c-Si, Bi-vacancy pair (BiSi–VSi), defect charge +1, total spin 1, approximate point group Cs by DD-PBE0 on HSE06 geometries (remark: such values missed their lab check; the ground state is unsure; not corrected for spin contamination; values under 150 MHz may be the supercell's) → zero-field splitting D (spin-spin part only) -411 MHz, size of the zero-field splitting E (spin-spin part only) 55 MHz